Calculated properties

Crystal	Symmetry	System	Method	Ionization energy [eV]	lab value
alpha-cristobalite SiO2	P41212	(001) surface, ending in O over Si, from the bulk band edges	r²SCAN	10.19	SiO2 (amorphous): ionisation energy 9.4 eV